Q: What does RPBE-D3//r2SCAN+rVV10 give for MoOCl4 adsorbed on α-cristobalite SiO2(101) with 4.9 × 10¹⁴ single silanols per cm² (molecular adsorbate, areal density 0.61 nm⁻²) (remark: the same calculation in r2SCAN+rVV10 missed its lab check)?
A: The Ead (negative values indicate attraction to the surface) is -0.72 eV.